Simulation summary

Compound  Space group  Theory  Average volume per atom [A^3/atom]
Ga3P2As  P3m1  DFT-LDA  20.4